Calculated properties

When Ga₂Te₅ in I4/m (+2.25% [100] uniaxial strain, lateral dimensions fixed) is calculated with MACE-MPA-0 (machine-learned potential) (remark: without LO-TO splitting), the highest optical phonon frequency at Γ is 203 cm^-1.
When ZrTi₂B₆ in R-3m (at the lattice parameters of Ti₂GaB₆) is calculated with DFT-PBEsol (remark: without LO-TO splitting), the highest optical phonon frequency at Γ is 980 cm^-1.
We ran DFT-HSE06 on Rh₂ZnIn in P4/mmm (remark: without LO-TO splitting) and found that its highest optical phonon frequency at Γ is 212 cm^-1.
We ran MACE-MPA-0 (machine-learned potential) on LaPb₂ in I4₁/amd (remark: without LO-TO splitting) and found that its highest optical phonon frequency at Γ is 118 cm^-1.